formula, space group, system, theory, remark, result
CoMn3V2Si2, No. 160, "Ga-on-Co substitution, site fraction 1/4", r2SCAN+rVV10, -, mean density of states in a window of roughly ±0.4 eV centred on E_F 0.383 states/eV per atom
Y4IrIn, F-43m, "Ru substituting for Ir, 1 in 4", HSE06, -, mean density of states in a window of roughly ±0.4 eV centred on E_F 0.607 states/eV per atom
Sr2Ag3InGa4, P-4m2, "neutral Ag vacancy (5-fold site), 30-atom cell", HSE06, -, mean density of states in a window of roughly ±0.4 eV centred on E_F 0.413 states/eV per atom
WV3B8, No. 191, -, PBEsol, -, mean density of states in a window of roughly ±0.4 eV centred on E_F 0.425 states/eV per atom; modulus of rigidity (Hill average) 225.8 GPa; VRH Young's modulus 545.7 GPa; elastic constant C11 672.9 GPa; elastic constant C12 146.4 GPa; elastic constant C13 172.2 GPa
Mg4AuCu, I422, "neutral Mg-on-Cu antisite, 48-atom cell", optB88-vdW, -, mean density of states in a window of roughly ±0.4 eV centred on E_F 0.350 states/eV per atom
CuAgMg, No. 129, "Au-on-Cu substitution, site fraction 1/8", SCAN+rVV10, -, mean density of states in a window of roughly ±0.4 eV centred on E_F 0.290 states/eV per atom
Pt4RuLa7, No. 8, "neutral missing La atom (site 1 of 7), 36 atoms per supercell", HSE06, -, mean density of states in a window of roughly ±0.4 eV centred on E_F 0.610 states/eV per atom
Ti3SiCN, No. 164, "neutral missing N atom, 48 atoms per supercell", r2SCAN+rVV10, -, mean density of states in a window of roughly ±0.4 eV centred on E_F 0.354 states/eV per atom
Cr6LaS8, No. 148, "neutral missing Cr atom, 30 atoms per supercell", EV93, "doubtful: the run may have ended in a false, metastable or unconverged electronic or spin state", mean density of states in a window of roughly ±0.4 eV centred on E_F 0.474 states/eV per atom; spin polarisation in the vicinity of the Fermi level 2.55 %; M_tot per cell 5.925 μ_B; maximum spin magnetic moment on a single atom 2.118 μ_B
Mo3NbTa2, No. 123, -, AM05, -, mean density of states in a window of roughly ±0.4 eV centred on E_F 0.756 states/eV per atom
Ni3Co2Fe3B4, No. 8, -, PBEsol, -, "mean density of states in a window of roughly ±0.4 eV centred on E_F 0.825 states/eV per atom; spin polarisation in the vicinity of the Fermi level -30.59 %; maximum spin magnetic moment on a single atom 1.903 μ_B; E_mix (ref. Co5Ni3B4 and Fe5Ni3B4, both Amm2) 1.402 meV/atom"
Pu4O4ICl3, I4mm, -, r2SCAN, doubtful, mean density of states in a window of roughly ±0.4 eV centred on E_F 0.752 states/eV per atom; spin polarisation in the vicinity of the Fermi level 100 %
Ga4AlBN4Sb2, Cm, -, vdW-DF3-opt2, -, mean density of states in a window of roughly ±0.4 eV centred on E_F 0.161 states/eV per atom
Sn8Ge3Si5, No. 6, -, r2SCAN+rVV10, -, mean density of states in a window of roughly ±0.4 eV centred on E_F 0.093 states/eV per atom
TiSbTe, No. 12, "neutral missing Sb atom, 30 atoms per supercell", HSE06, -, mean density of states in a window of roughly ±0.4 eV centred on E_F 0.283 states/eV per atom
Pd2La2Si3Ge, No. 38, -, optB88-vdW, -, mean density of states in a window of roughly ±0.4 eV centred on E_F 0.410 states/eV per atom